{"formula": "AgCuGa2O4", "sg": "P-6m2", "xc": "r2SCAN meta-GGA", "V/N [A^3/atom]": 11}
{"formula": "BaMgSb", "sg": "P4/nmm", "xc": "r2SCAN meta-GGA", "V/N [A^3/atom]": 33}